First-principles data

Calculations on substitutional Al solute on the Ru site at a coherent (111) twin boundary in Ru [Fm-3m, no. 225] with PBEsol on r2SCAN geometries (remark: not checked against measurements; the reference site may not be converged) yield an E_seg at the site nearest the fault plane, negative for binding of 0.079 eV and a minimum segregation energy among sites near the fault, negative if attractive of -0.072 eV.

Calculations on P substituting for C at the (110) antiphase boundary in SiC [F-43m, no. 216] (after a lateral shift from the ideal structure, charge state +1) with HSE06 on r2SCAN geometries (remark: not checked against measurements; the reference site may not be converged) yield an E_seg at the site nearest the fault plane, negative for binding of -1.397 eV.